First-principles data

* AlN (aluminum nitride), nearest-neighbor Ti_Al–S_N pair, charge +1, spin 1/2, about Cs symmetry, nucleus: Al with 4 N at 1.85 to 1.94 Å, 2.72 Å from the atom with the most spin: HSE06 (remark: the isotropic part lacks core polarization) principal ²⁷Al hyperfine value (smallest in size) -0.34 MHz, principal ²⁷Al hyperfine value (middle in size) -2.62 MHz, principal ²⁷Al hyperfine value (largest in size) -3.21 MHz